Compound; Space group; Functional; Enthalpy of formation [eV per atom]; observed
Ni3HfO5; P2_1/c; r2SCAN+U; -2.07; -
Mg3Fe3SnGe2; Pmmn; r2SCAN; -0.10; -
Ca2Si3S; R-3m; r2SCAN; -1.01; -
La2MgMn2P2N2; I4/mmm; r2SCAN; -1.16; -
ScSbS3; I4/mmm; r2SCAN+rVV10; -0.97; -
Ga2SnVO4; P1; r2SCAN+U+rVV10; -1.88; -
MnAu2; Cmcm; r2SCAN+rVV10; -0.26; -
Sr2InAlO5; Pbcm; r2SCAN; -2.82; -
Sc6O5; C2/m; r2SCAN; -2.85; -
Rh2FeAl; Fm-3m; r2SCAN; -0.72; -
orthorhombic Al2W3O12; -; r2SCAN+U; -2.53; -
Pd3Te2; Pnn2; r2SCAN+rVV10; -0.32; -
NbOF; Pmmm; r2SCAN; -2.72; -
Sr5GeAs2; Pnma; r2SCAN; -1.06; -
Ca4NiIr3O14; R-3m; r2SCAN; -1.77; -
FeCo2Cu; P4/nmm; r2SCAN; -0.03; -
RbN; P2_1/m; r2SCAN; -0.14; -
RhBi3; Im-3; r2SCAN+rVV10; -0.17; -
Tl2W2O7; P2_1/c; r2SCAN; -2.00; -
Co3Ge; Fm-3m; r2SCAN; -0.02; -
Fe3CoB3; Pnma; r2SCAN; -0.22; -
Ga2Sn2O3; Cmm2; r2SCAN+rVV10; -1.10; -
TbTiTaN4; P2_1/c; r2SCAN; -1.64; -
BaCO3; P-62m; r2SCAN; -2.06; BaCO3 (witherite, Pnma): formation enthalpy -1216.3 kJ/mol (298 K)